Simulation summary

ordered BeMgSe1.5Te0.5 in R3m, rhombohedral, uniaxial strain ∥ [1-100]: -2%
functional: r²SCAN
total (electronic + ionic) dielectric constant: 8